- NpNi2 in Fd-3m: DFT (r2SCAN) modulus of elasticity in shear 51 GPa, Young's modulus of elasticity 135 GPa
- CaBe2As2 in P-3m1: DFT (r2SCAN) modulus of elasticity in shear 55 GPa, Young's modulus of elasticity 132 GPa
- Co7Pd in P4/mmm, no. 123: DFT (r2SCAN) modulus of elasticity in shear 78 GPa, Young's modulus of elasticity 206 GPa
- Ag2HfCl6 in P-31c, no. 163: r²SCAN+rVV10 modulus of elasticity in shear 9 GPa, Young's modulus of elasticity 26 GPa
- NdYOs3Si3 in P4/nmm, no spin: DFT (r2SCAN) modulus of elasticity in shear 76.2 GPa, Young's modulus of elasticity 191 GPa
- α-WB in I41/amd: DFT (PBE) modulus of elasticity in shear 202 GPa, Young's modulus of elasticity 507 GPa [measured: WB (β, orthorhombic Bf CrB-type, Cmcm): Young's modulus = 608 GPa]
- LaCuSb2 in P4/nmm, no. 129: DFT (r2SCAN) modulus of elasticity in shear 28 GPa, Young's modulus of elasticity 73 GPa
- MnBe2 in Fd-3m, no. 227: DFT (r2SCAN) modulus of elasticity in shear 156.3 GPa, Young's modulus of elasticity 315 GPa